According to r²SCAN, CeTbEr2N4 (space group P2/m) has a total magnetisation with the Tb and Er 4f moments omitted of 0.00 μB per formula unit.